DFT results

- amorphous SiO2 with 4.1 OH per nm², reaction O-H* + CoCp2 → O-Co(C5H5)* + CpH (CoCp2 = bis(cyclopentadienyl)cobalt) at a full inhibitor layer of bis(dimethylamino)dimethylsilane (bound by SiMe2(NMe2)2 + H* → SiC4H12N* + C2H7N; 2.1 per nm²), less one molecule per cell,, 1.45 nm² cell: HSE06-D3(BJ)//r2SCAN+rVV10 (remark: not checked against measurements; one patch of a glass that a learned potential made; the reference layer relaxed to a lower form; the slab has a lower form) E(adsorbed products) − E(separated reactants) -0.33 eV, overall reaction energy, separated reactants to separated products 0.46 eV
- InGaZnO4 (amorphous, low density, 5.53 g/cm³), O atom (bonded to 4 In; 3.16 Å from the defect) at an O vacancy holding two H (charge 0; as two H on metals; the missing O was bonded to 2 In and 2 Zn; nearest metals In at 2.0 Å, Zn at 2.2 Å, In at 2.3 Å, Zn at 2.5 Å and Zn at 3.5 Å): r2SCAN meta-GGA (remark: not checked against measurements; a learned potential made the glass; with the core hole its sign may differ) initial-state O 1s binding energy relative to the average for oxygen in the defect-free film -0.32 eV, initial-state O 1s core-level shift (CLS) from the same atom's binding energy in the pristine structure 0.11 eV
- Ru(0001) (clean surface), surface Ru atom (bonded to 9 Ru, and to Mo of the adsorbate; level with the adsorbate-free surface's top heavy atom) beside reacted MoOCl4 (split into ClMoO (on Ru) and 3 × Cl (on Ru)), θ = 0.99 nm⁻²: r2SCAN on r2SCAN+rVV10 geometries (remark: other products may be lower) Ru Bader charge (ground state) -0.16 e, Ru Bader charge (core-hole state, incl. hole charge) -0.45 e